formula; functional; remark; result; lab value
MoSeTe/WSSe bilayer; r2SCAN+rVV10 with HSE06 band edges; -; conduction band offset of MoSeTe with respect to WSSe -0.109 eV; -
InSe(0001) (R3m)/GaAs(111)A (F-43m) interface, lattice match 2; r2SCAN+rVV10; -; "interfacial work of separation 0.367 J/m2; shortest distance across the interface 3.01 angstrom; interface dipole potential -0.247 eV"; -
Li2AgSb(110) (F-43m)/LaGaO3(100) (Pnma) interface; r2SCAN+rVV10; -; "interfacial work of separation 1.16 J/m2; shortest distance across the interface 1.81 angstrom; interface dipole potential -0.223 eV"; -
HfSi2(001) (Cmcm)/LaAlO3(10-14) (R-3c) interface; r2SCAN+rVV10; this method failed a lab check: work of separation; interfacial work of separation 1.13 J/m2; -
YSi2(101) (I41/amd)/CaSnF6(01-12) (R-3) interface; r2SCAN+rVV10; -; "shortest distance across the interface 2.14 angstrom; interface dipole potential -1.27 eV"; -
LaTi electrode on amorphous HfO2; r²SCAN; "a learned potential made the glass; this method failed a lab check: effective work function on HfO₂"; effective metal work function 3.26 eV; -
Ru5Si3(100) (Pbam)/B4C(010) (Cm) stack; r2SCAN+rVV10 with HSE06 band edges; this method failed a lab check: a barrier's change between two metals on one substrate; "n-type Schottky barrier 2.37 eV; p-type Schottky barrier 1.42 eV"; -
I-42d CuAlTe2(110) on I4/mcm TlInTe2(211); r2SCAN+rVV10 with HSE06 band edges; -; "valence band offset of CuAlTe2 with respect to TlInTe2 -0.253 eV; conduction band offset of CuAlTe2 with respect to TlInTe2 0.945 eV"; -
Ge/Si0.09375Ge0.90625 on Ge(110); HSE06 + SOC; -; "conduction band offset of Si0.09375Ge0.90625 with respect to Ge -0.0364 eV; valence band offset of Ge with respect to Si0.09375Ge0.90625 0.0692 eV; calculated energy gap of Ge 0.716 eV; calculated energy gap of Si0.09375Ge0.90625 0.749 eV"; -
CoAl(110) (Pm-3m)/CrB(111) (Cmcm) interface; r2SCAN+rVV10; -; "interfacial work of separation 4.06 J/m2; shortest distance across the interface 2.00 angstrom; contact potential difference Φ(CoAl) − Φ(CrB) -0.110 eV"; -
C2/c Lu2SiO5(20-1) on P63/mmc WSe2(0001); r2SCAN+rVV10 with HSE06 band edges; -; "valence band offset of Lu2SiO5 with respect to WSe2 -2.34 eV; conduction band offset of Lu2SiO5 with respect to WSe2 2.76 eV"; -
FeRh(100) (Pm-3m)/TiO2(100) (P42/mnm) interface; r2SCAN+rVV10; this method failed a lab check: work of separation; interfacial work of separation 1.46 J/m2; -
PdCu3(110) (Pm-3m)/Ca2SiO4(010) (Pnma) stack; r2SCAN+rVV10 with HSE06 band edges; this method failed a lab check: a barrier's change between two metals on one substrate; "n-type Schottky barrier 2.07 eV; p-type Schottky barrier 3.86 eV"; -
Pt3Ti electrode on amorphous ZrO2; r²SCAN; "a learned potential made the glass; this method failed a lab check: effective work function on HfO₂"; effective metal work function 4.66 eV; -
KYS2(0001) (R-3m)/CeO2(111) (Fm-3m) interface; r2SCAN+rVV10; -; "interfacial work of separation 0.447 J/m2; shortest distance across the interface 3.08 angstrom; interface dipole potential -3.00 eV"; -
Pd3P2S8(0001) (P-3m1)/MoTe2(0001) (P63/mmc); r2SCAN+rVV10 with HSE06 band edges; -; "valence band offset of Pd3P2S8 with respect to MoTe2 -1.77 eV; conduction band offset of Pd3P2S8 with respect to MoTe2 -0.453 eV"; -
Mg(0001) (P63/mmc)/CuScO2(10-10) (P63/mmc) interface; r2SCAN+rVV10; -; "shortest distance across the interface 2.01 angstrom; interface dipole potential 0.923 eV"; -
Ge(110) (Fd-3m)/AlAs(110) (F-43m); r2SCAN+rVV10 with HSE06 band edges; -; "valence band offset of Ge with respect to AlAs 1.30 eV; conduction band offset of Ge with respect to AlAs -0.0115 eV"; the interface of Ge with AlAs: valence band offset = 0.93 eV (Ge's edge is the higher, 300 K), conduction band offset = 0.55 eV (AlAs's edge is the higher, 300 K)
MgCl2(0001) (P-3m1)/Na2PtO2(001) (Immm) interface; r2SCAN+rVV10; -; "interfacial work of separation 0.278 J/m2; shortest distance across the interface 3.02 angstrom; interface dipole potential -0.118 eV"; -
Mg(0001) (P63/mmc)/Ti5Si4(001) (P41212) interface; r2SCAN+rVV10; -; "interfacial work of separation 2.00 J/m2; shortest distance across the interface 2.63 angstrom; contact potential difference Φ(Mg) − Φ(Ti5Si4) -0.514 eV"; -
R-3m TlBiTe2(0001) on R-3c Al2O3(0001); r2SCAN+rVV10 with HSE06 band edges; -; "valence band offset of TlBiTe2 with respect to Al2O3 2.16 eV; conduction band offset of TlBiTe2 with respect to Al2O3 -5.84 eV"; -
MgBr2/Bi2Te2S bilayer; r2SCAN+rVV10 with HSE06 band edges; -; conduction band offset of MgBr2 with respect to Bi2Te2S 2.74 eV; -
Pm-3m KHgF3(100) on Pmc21 ScAlN2(010) [wurtzite (10-10)]; r2SCAN+rVV10 with HSE06 band edges; -; "valence band offset of KHgF3 with respect to ScAlN2 -1.34 eV; conduction band offset of KHgF3 with respect to ScAlN2 -3.39 eV"; -
CdZnTe2(100) (P-4m2) [zincblende (110)]/Sr3V2O8(01-12) (R-3m) interface; r2SCAN+rVV10; -; "interfacial work of separation 0.486 J/m2; shortest distance across the interface 1.93 angstrom; interface dipole potential 1.01 eV"; -